Calculated properties

We ran r²SCAN+rVV10 on the band of the Ge-H stretch of GeH bonded to Ge and two Si (one mode per cell) at the reacting site before the step Br* + H* → HBr(g) (at the two atoms of one dimer (Ge-Br and Ge-H)) on Si(001)-(2×1) slab with the remaining surface sites passivated by hydrogen (cell area 2.4 nm²) (remark: not checked against measurements) and found that its infrared intensity (per cell, field normal to the surface) is 19 km/mol.

We ran r2SCAN meta-GGA on substitutional Ti on the Pd site in amorphous Pd80Si20 (sample mean, one value per site) (remark: not checked against measurements; a learned potential made the glass; sites were chosen for an easy hop of the host's atom) and found that its binding energy to a neighbouring Pd vacancy (positive if they attract) is -0.12 eV and its barrier to hop into a neighbouring Pd vacancy is 0.40 eV.